Calculated properties

Compound	Symmetry	Case	Functional	Remark	Result	measured
β-Si3N4	P63/m	interstitial Ta, in its lowest form at each charge	r2SCAN	not checked against measurements	(+1/0) charge transition level above the VBM 3.03 eV; shift per unit pressure of the (+1/0) defect level measured from the valence band edge, ET − EV 2 meV/GPa; pressure derivative of the (+1/0) level depth below the conduction-band minimum 13 meV/GPa	-
a-InGaZnO (In:Ga:Zn = 2:1:3) with one O atom replaced by N	-	at an O site originally bonded to Zn at 1.98 Å, Zn at 2.08 Å, In at 2.17 Å, In at 2.22 Å	HSE06	a learned potential made the glass; not checked against measurements, and a related check on crystals missed; one site in one model	(+1/-1) charge transition level above the VBM 1.42 eV	-
zinc-blende aluminum arsenide	F4̄3m	arsenic antisite on the aluminum site (AsAl), in its lowest form at each charge	DD-r²SCAN	not checked against measurements	(+1/0) charge transition level above the VBM 1.21 eV; shift per unit pressure of the (+1/0) defect level measured from the valence band edge, ET − EV 22 meV/GPa; pressure derivative of the (+1/0) level depth below the conduction-band minimum -40 meV/GPa	-
cubic calcium fluoride	Fm3̄m	scandium substitutional on calcium (ScCa)	HSE06	less sure for a partly filled d or f shell; the host's gap may be too narrow; this method missed its lab check	(+1/0) charge transition level above the VBM 7.59 eV; (+1/0) charge transition level below the CBM 1.86 eV	-
3C-silicon carbide	-	nitrogen in an interstitial position (Nᵢ), in its lowest form at each charge	HSE06	the spin is unsure; not checked against measurements	(+1/0) charge transition level above the VBM 1.12 eV; shift per unit pressure of the (+1/0) defect level measured from the valence band edge, ET − EV 6 meV/GPa; pressure derivative of the (+1/0) level depth below the conduction-band minimum -9 meV/GPa	-
zinc-blende GeSi	F-43m	Ni on Si's site	HSE06	less sure for a partly filled d or f shell; a charge may not be stable; this method missed its lab check	(-1/-2) charge transition level above the VBM 0.93 eV; (-1/-2) charge transition level below the CBM 0.16 eV	-
wurtzite gallium nitride	P6₃mc	rhodium in an interstitial position (Rhᵢ), in its lowest form at each charge	HSE06	not checked against measurements	(0/-1) charge transition level above the VBM 2.57 eV; shift per unit pressure of the (0/-1) defect level measured from the valence band edge, ET − EV 10 meV/GPa; pressure derivative of the (0/-1) level depth below the conduction-band minimum 28 meV/GPa	-
Cr on Mo's site in free-standing monolayer MoSi2N4	-	-	r²SCAN+rVV10+SOC	such values missed their lab check	(0/-1) charge transition level above the VBM 1.92 eV; (0/-1) charge transition level below the CBM -0.02 eV; CTL (0/-1) w.r.t. vacuum -3.55 eV	-
monoclinic Al₇InN₈	Cm	antimony substitutional on indium (SbIn), an ordered alloy	HSE06	a charge may not be stable; the host's gap may be too narrow	(+2/+1) charge transition level above the VBM 3.20 eV; (+2/+1) charge transition level below the CBM 1.35 eV; (+1/0) charge transition level above the VBM 3.23 eV; (+1/0) charge transition level below the CBM 1.32 eV; (0/-1) charge transition level above the VBM 4.55 eV; (0/-1) charge transition level below the CBM 0.00 eV	-
diamond-cubic germanium	Fd3̄m	substitutional platinum atom (PtGe), net spin 1 μB at charge -1 and 0 μB at charge -2	DD-r²SCAN	the spin is unsure	(-1/-2) charge transition level above the VBM 0.66 eV; (-1/-2) charge transition level below the CBM 0.05 eV	Ge (Fd-3m): defect level above the valence band 0.5 eV (single crystal, for Pt, acceptor, second level), defect level below the conduction band 0.2 eV (for Pt, second acceptor level)
monoclinic IGZO	P2/m	native oxygen interstitial next to a magnesium substitutional on zinc (Oᵢ–Mg_Zn), with its cations ordered, in its lowest form at each charge	DD-r²SCAN	the pair may not be bound; not checked against measurements	(0/-2) charge transition level above the VBM 3.17 eV; shift per unit pressure of the (0/-2) defect level measured from the valence band edge, ET − EV -9 meV/GPa; pressure derivative of the (0/-2) level depth below the conduction-band minimum 32 meV/GPa	-
Ge_Ga defect in a free-standing GaSe monolayer	-	-	HSE06	such values missed their lab check	(+1/0) charge transition level above the VBM 1.84 eV; (+1/0) charge transition level below the CBM 1.00 eV; CTL (+1/0) w.r.t. vacuum -4.47 eV; (0/-1) charge transition level above the VBM 2.22 eV; (0/-1) charge transition level below the CBM 0.63 eV; CTL (0/-1) w.r.t. vacuum -4.09 eV	-
ScAl7N8	Cm	Ta on Al's site, an ordered alloy, on the 2a site with 4 N neighbours at a mean 1.91 Å	r²SCAN with HSE06 band edges	spin-orbit coupling matters here, and is left out; less sure for a partly filled d or f shell; a charge may not be stable; the host's gap may be too narrow	(-1/-2) charge transition level above the VBM 5.34 eV; (-1/-2) charge transition level below the CBM 0.01 eV	-
C	Fd-3m	Ni on C's site, net spin 0 μB at charge +2 and 1 μB at charge +1	HSE06	-	(+2/+1) charge transition level above the VBM 0.24 eV; (+2/+1) charge transition level below the CBM 5.05 eV	-
2H-tungsten disulfide	P6₃/mmc	iron in an interstitial position (Feᵢ)	r²SCAN+rVV10 with HSE06 band edges	a lower state may be missing; less sure for a partly filled d or f shell	(+1/0) charge transition level above the VBM 0.89 eV; (+1/0) charge transition level below the CBM 0.69 eV	-
substrate-free 1L h-BN with one adsorbed Si atom	-	-	r²SCAN+rVV10	such values missed their lab check	(+2/+1) charge transition level above the VBM -1.63 eV; CTL (+2/+1) w.r.t. vacuum -7.67 eV; (+1/0) charge transition level above the VBM 0.73 eV; CTL (+1/0) w.r.t. vacuum -5.31 eV; (0/-1) charge transition level above the VBM 4.23 eV; CTL (0/-1) w.r.t. vacuum -1.82 eV	-